When the CCHCHCCHC* fragmentation step giving CCHCHC* + CHC* on an Ru(0001) slab is calculated with r²SCAN+rVV10//rev-vdW-DF2 (remark: the same calculation in rev-vdW-DF2 missed its lab check), the reaction barrier measured from the adsorbed reactant is 1.12 eV. We ran RPBE//rev-vdW-DF2 on the elementary step CH₃C(CH₂)O* + * → CH₃CCH₂* + O* on Mo(110) and found that its reaction barrier measured from the adsorbed reactant is 0.71 eV. We ran rev-vdW-DF2 on the elementary step Rh(CH₂CHCHCH₂)* + * → Rh(CH₂CHCHCH)* + H* on Rh(111) (remark: this method missed its lab check) and found that its reaction barrier measured from the adsorbed reactant is 0.44 eV.